Computed values

WMoSe4, freestanding sheet by PW91 => ionisation energy 5.28 eV
TiO2 in P3221, ε_biax = +1.6% in the (0001) plane by PET-OMAD-S (machine-learned potential) => lowest optical-branch frequency at the BZ center (negative for an imaginary mode) 67.60 cm⁻¹
In2SeS in P-3m1, +0.5% biaxial strain in the (0001) plane by PBE+D3(BJ) => a-axis lattice constant 3.965 Å, lattice parameter c 16.34 Å, density 5.087 g/cm³, avg. NN distance r_NN 2.596 Å, minimum first-shell distance around S 2.550 Å, longest S bond length in the first coordination shell 2.550 Å
RhCo in R-3m, ε_[11-20] = +1%, uniaxial by DFT-PBE => electronic density of states near the Fermi level (within about 0.2 eV) 1.484 states/eV per atom, Fermi velocity averaged over the Fermi surface 3.445 10⁵ m/s, spin polarization P close to the Fermi level -32.36 %, largest atomic spin magnetic moment 1.912 Bohr magnetons, strain energy per atom 1.115 meV per atom, σ (uniaxial, tension positive) 2.869 GPa
VTe2, freestanding sheet by revPBE (remark: doubtful) => magnetization M 0.43 μ_B/atom
InGa3Al2N6 in Cm by HSE06@PBE => calculated direct gap E_g,dir 3.054 eV
SnMoO4 in Cmmm, ε_biax = +0.5% in the (001) plane by DFT-PBE => magnetization M 0.32 μ_B/atom
AlB2N2P in Cm by DFT (r2SCAN) (remark: doubtful: it includes the strain energy of another functional's geometry) => formation energy per atom -0.63 eV per atom
Ti2SiGe in C2/m, -3.6% biaxial strain in (010), no Poisson relaxation by DFT-PBEsol => avg. NN distance r_NN 2.547 Å, minimum first-shell distance around Ge 2.612 Å, longest Ge bond length in the first coordination shell 2.945 Å
NbS2 in P-3m1 by r²SCAN+rVV10 (remark: doubtful: it includes the strain energy of another functional's geometry) => formation energy per atom -1.19 eV per atom; vs experiment: NbS2 (phase not stated): formation enthalpy = -356 kJ/mol (298.15 K)
LiMnInF6 in P321 by PBE+U => largest atomic spin magnetic moment 4.690 Bohr magnetons
AlNb3 in R-3m by MACE-MPA-0 (machine-learned potential) (remark: without LO-TO splitting) => highest optical phonon frequency at Γ 260 cm⁻¹
CaGaAl2As in P3m1, ε_[0001] = -2%, uniaxial by DFT-PBE => average lateral strain 0.464 %
SiGe in P3m1, 4 GPa by GFN1-xTB (tight binding) => lowest optical-branch frequency at the BZ center (negative for an imaginary mode) 41.65 cm⁻¹
Ti2NiCN2 in P3m1 by DFT-PBEsol => average volume per atom 9.8 Å³ per atom
BaFe2ZrO6 in P4/mmm by PET-OMat-S (machine-learned potential) => Voigt–Reuss–Hill shear modulus 55.01 GPa, VRH-averaged elastic modulus E 146.7 GPa, elastic constant C11 244.3 GPa, elastic constant C12 123.7 GPa, elastic constant C13 82.13 GPa, elastic constant C33 260.1 GPa
L21 MnAu2Al by revPBE => electronic density of states near the Fermi level (within about 0.2 eV) 0.401 states/eV per atom, Fermi velocity averaged over the Fermi surface 8.078 10⁵ m/s, spin polarization P close to the Fermi level -27.48 %, largest atomic spin magnetic moment 3.709 Bohr magnetons
rock-salt YSe in Fm-3m by DFT-PBE => electronic density of states near the Fermi level (within about 0.2 eV) 0.511 states/eV per atom, Fermi velocity averaged over the Fermi surface 8.322 10⁵ m/s
hexagonal ZnS by PBE0@PBE => calculated direct gap E_g,dir 4.123 eV; vs experiment: band gap = 3.91 eV (2H, 2 K, gap at Gamma)
CoMn in Pmmn by DFT-PBEsol => average volume per atom 10.1 Å³ per atom
CsKPb2I6 in P4/mmm by DFT (LDA) => hole eff. mass (directional harmonic avg.) 0.112 m_0
Ru2P in Fm-3m by DFT-PBEsol => formation energy per atom -0.30 eV per atom
LaZnSn in Ima2 by DFT-PBEsol => average volume per atom 25.1 Å³ per atom
Sn2GeSi in P-4m2 by hybrid DFT (HSE06) => calculated direct gap E_g,dir 0.655 eV